{"formula": "Ni₄CoSn", "sg": "No. 12", "xc": "SevenNet-0 (machine-learned potential)", "formation energy [eV/atom]": -0.08}
{"formula": "Ag₂ZnSiSe₂Te₂", "sg": "No. 5", "xc": "PET-OMat-S (machine-learned potential)", "formation energy [eV/atom]": -0.26}